## zincblende GaSb [No. 216], (110) surface
HSE06, as a correction to r²SCAN+rVV10 results
ionisation potential at the HSE06 level: 4.74 eV
hybrid-functional (HSE06) electron affinity at the most stable facet: 3.63 eV
measured: ionisation energy 4.76 eV (single crystal, (110) face, photoelectric threshold), electron affinity 4.06 eV (single crystal, (110) face, photoelectric threshold minus gap)

## orthorhombic Ge1 Mn1 O4 [No. 60], (110) surface
HSE06, as a correction to r²SCAN+rVV10 results
ionisation potential at the HSE06 level: 9.17 eV
hybrid-functional (HSE06) electron affinity at the most stable facet: 5.50 eV